Simulation summary

r2SCAN+rVV10 run on Pd2Si(11-21) [P-62m] on a Ba3W2O9(11-20) [R-3c] substrate finished: shortest distance across = 1.66 Å, interface dipole = 2.60 eV
r2SCAN+rVV10 run on Co(10-10) [P63/mmc] on a CaS(100) [Fm-3m] substrate finished: shortest distance across = 2.30 Å, interface dipole = 2.04 eV
r2SCAN+rVV10 run on PbTiO3(100) [Pm-3m] on a Ge(100) [Fd-3m] substrate finished: shortest distance across = 1.97 Å, interface dipole = -0.904 eV
r2SCAN+rVV10 run on V2AlC(0001) [P63/mmc] on a LiBr(100) [Fm-3m] substrate finished: shortest distance across = 2.57 Å, interface dipole = 2.36 eV
r2SCAN+rVV10 run on Zr(0001) [P63/mmc] on a SnO(001) [P4/nmm] substrate finished: shortest distance across = 2.94 Å, interface dipole = 0.536 eV
r2SCAN+rVV10 run on P63/mmc NbSe2(0001) on I4/mmm Ba4Sb2O(101) finished: shortest distance across = 3.09 Å, interface dipole = 2.96 eV
r2SCAN+rVV10 run on TiN(100) [Fm-3m] on a BaS(100) [Fm-3m] substrate finished: shortest distance across = 2.88 Å, interface dipole = 0.634 eV
r2SCAN+rVV10 run on MnIr(112) [P4/mmm] on a HgCdTe2(100) [P-4m2] [zincblende (110)] substrate, coincidence cell 2 finished: shortest distance across = 2.65 Å, interface dipole = -0.0404 eV